First-principles data

With PET-OMAD-S (machine-learned potential), we obtain for InGaAl2BP5 (#8) a shear modulus (Hill average) of 46.99 GPa, a Young's modulus (Hill average) of 119.2 GPa, a Poisson's ratio (Hill average) of 0.268, a Vickers hardness (empirical estimate) of 7.096 GPa, a longitudinal speed of sound in a polycrystal of 6.503 km/s and a transverse speed of sound in a polycrystal of 3.660 km/s.
With SevenNet-l3i5 (machine-learned potential), we obtain for Ti2Ni7 intermetallic (#12) a shear modulus (Hill average) of 73.76 GPa, a Young's modulus (Hill average) of 196.9 GPa, a Poisson's ratio (Hill average) of 0.334, a longitudinal speed of sound in a polycrystal of 6.106 km/s, a transverse speed of sound in a polycrystal of 3.045 km/s and an elastic Debye temperature of 447.4 K.